Within rev-vdW-DF2, substitutional N at the Ti site 1.8 Å below the Si-terminated C54-TiSi2(111) surface (indexed with a < b < c, N off-site after relaxation) (remark: the clean surface is partly reconstructed; metastable, as the impurity lies over 1 eV lower away from the site) is found to have a height of the nitrogen atom over the uppermost atoms of the pristine surface of -2.58 Å, an off-centre displacement of the nitrogen atom of 1.46 Å, a N–Si nearest-neighbour distance of 1.82 Å, a Bader charge of the nitrogen atom of -2.09 e and a greatest distance moved by a host atom of 0.34 Å.
Within rev-vdW-DF2, the reaction BC* → B* + C* on Ir(211) (remark: not checked against measurements) is found to have a reaction energy relative to isolated adsorbed species, without coadsorbate interactions of -0.31 eV.
Within transition-state theory on optB88-vdW//r2SCAN+rVV10, pivalic acid adsorbed on bare TiN(100) slab (A = 1.16 nm², P = 10 Pa) (remark: not checked against measurements) is found to have a log10(equilibrium coverage) of the molecularly adsorbed species at 250 °C, as a fraction of sites and with reactions neglected of -1.7.
Within LAK on r2SCAN geometries, an O atom (bonded to 1 Ga and 2 Zn; 2.78 Å from the defect) at an O vacancy holding one H (charge +1; as H on metal; the missing O was bonded to 3 Ga; nearest metals Ga at 1.7 Å, Ga at 2.0 Å, Ga at 2.2 Å, Ga at 3.5 Å and Ga at 3.5 Å) in amorphous In-Ga-Zn oxide (In:Ga:Zn = 1:3:2) (remark: such values missed their lab check; a learned potential made the glass) is found to have a ¹⁷O C_Q of 5.38 MHz.
O vacancy decorated with 2 H atoms near the amorphous HfO2/amorphous InGaZn4O7 interface (0.9 Å from interface 2 on the amorphous InGaZn4O7 side) was studied in r²SCAN (remark: one site in one model; a metastable level in HSE06; the glass itself may hold the carrier; a nearby site is lower; a lower state of another sort isn't counted; the same calculation in HSE06 missed its lab check), where its +1/0 trap level above the valence band edge of amorphous InGaZn4O7 equals 0.75 eV.
An O atom (bonded to O and Si of the surface) of adsorbed atomic O on amorphous SiO2 with 4.1 Si-CH3 per nm² (coverage 0.69 per nm²) was studied in r2SCAN ΔSCF on r2SCAN+rVV10 geometries (remark: not checked against measurements; one small patch, and a learned potential made the glass; at best metastable, as a reacted form is lower; a bond of the surface opens; less sure, as electrons probably drifted into a level that the hole pulls down), where its O 1s chemical shift referenced to the oxygen atom bonded to 2 H in the free H2O molecule equals -1.74 eV and its O 1s final-state shift (screening part only) vs. O bonded to 2 H in H2O(g) equals -3.00 eV.
the gas-phase dissociative ionization e⁻ + WF5(NEt2) → WF4(NEt2) + F⁺ + 2 e⁻ was studied in PBE0-D3(BJ)//ωB97X-D3(BJ) (remark: not checked against measurements), where its thermodynamic threshold energy at 0 K equals 21.83 eV.
perovskite BaTiO3 with 1 Sc and 1 Ta both substituting for Ti per 8 formula units (minimum-energy configuration among those sampled, fully optimized, Cm symmetry, a ≤ b ≤ c in pseudocubic notation) was studied in PBEsol on r2SCAN+rVV10 geometries (remark: this method missed its lab check), where its ion-clamped dielectric constant in the a direction equals 5.72, its ε∞ along b equals 5.72 and its high-frequency relative permittivity parallel to the c axis equals 5.47.
The reaction Si-O + HF → Si-F + H-O of one molecule with one Si-O bond in amorphous-phase Si2N2O (product, one typical site with d(Si–O) = 1.61 Å and ∠Si–O–Si = 122° before reaction, attacked Si bound to 3 O + 1 N, leaving O to 2 Si) was studied in r2SCAN+rVV10 (remark: a learned potential made the glass; the attacked bond doesn't fully break), where its leaving-group distance d(Si–O_lg) at the attacked Si equals 1.74 Å, its d(Si–F) between the attacked atom and the F from the molecule equals 1.76 Å, its distance between the attacking molecule's fluorine and the transferring hydrogen equals 2.75 Å and its d(O_leaving–H_transferred) equals 1.00 Å.
Mg(C) in 4H-SiC (space group P63mc, No. 186) (polytype 4H, site C(k), defect charge +4, Mg off-site after relaxation, similar to interstitial + adjacent vacancy) was studied in GGA-PBEsol (remark: from a small supercell, whose images affect the defect strongly; rough, as an atom is too loosely held to be harmonic), where its stretching constant k(Mg–C) for the nearest C among atoms neighboring Mg or its starting site equals 4.3 eV/Å², its stretching constant k(Mg–Si) for the nearest Si among atoms neighboring Mg or its starting site equals 9.7 eV/Å², its spring constant for stretching between magnesium and each of the 2nd through 3rd closest silicon atoms adjacent to it or to its initial position equals 7.1 eV/Å² and its Mg–Si stretching force constant for the 4th nearest Si among the neighbors of Mg and of its initial site equals 1.9 eV/Å².
Within B3LYP-D4/C-PCM, the first transition state in the aqueous cleavage of the Si-C bond of Si(CH2SiH3)2(OH)-CH2SiH3 (a cluster model of SiC or SiCO) by F⁻ (3 further explicit waters, etchant at 1 mol/L, associative path; at this point: Si-F forms) is found to have a Si-C bond distance (bond to the leaving group) of 1.880 Å, an imaginary frequency magnitude of 91 cm⁻¹, an interatomic distance r(Si-F) for the developing bond of 2.225 Å and a ∠(forming bond, bond to LG) of 83 degrees.
Within r2SCAN+rVV10//rev-vdW-DF2, *MoO2F2 + *Si → *MoO2F + *SiF on Mo(110) (remark: the same calculation in rev-vdW-DF2 missed its lab check) is found to have a reaction barrier referenced to the separately adsorbed reactants of 0.49 eV.
interstitial B at the (101)[010] symmetric tilt grain boundary in θ-CuAl2 (4.34 solute atoms per nm²) was studied in PBEsol + Landauer transport (remark: the same calculation in r2SCAN missed its lab check on pure metals' clean boundaries; a lower structure of the clean boundary exists; the solute changed the boundary's structure; may not be converged), where its change in specific resistance relative to the clean grain boundary equals 0.247 fΩ m², its resistance-area product equals 0.885 fΩ m², its average reflection probability R equals 47.3 % and its ballistic Landauer conductance per unit area equals 0.5342 ×10¹⁵ S/m².
cubic AlAs (space group F-43m, No. 216) (sheared along [1-10] on (111), cell otherwise free to relax) was studied in RPBE, where its true shear stress at a shear strain of 21% equals 5.52 GPa, its true shear stress at a shear strain of 24.5% equals 6.02 GPa, its true shear stress at a shear strain of 28% equals 6.34 GPa, its true shear stress at a shear strain of 31.5% equals 6.41 GPa and its true shear stress at a shear strain of 35% equals 6.26 GPa.
Within r2SCAN+rVV10, the band of the symmetric stretch of H bonded to two Si (one mode per cell) at the reacting site after the step Si2H6(g) → Si2H5* + H* (at the two atoms of one dimer (bare Si and bare Si)) on clean Si0.75Ge0.25(001)-2×1 (2.4 nm² per periodic cell) (remark: the product may have lower forms) is found to have a relative weight of the specified vibration in the band of 70 %.
Within r2SCAN+rVV10, the reaction C2H5S* → C2H4 + SH* at a full inhibitor layer of ethanethiol (bound by EtSH → C2H5S* + ½ H2; 6.3 per nm²) on bare Ru(0001) (1.57 nm² cell) (remark: this method missed its lab check on layers' densities and losses) is found to have a reaction energy before product desorption of 1.20 eV, a reaction energy with products at infinite separation of 1.49 eV and a desorption energy of the gaseous by-product of 0.29 eV.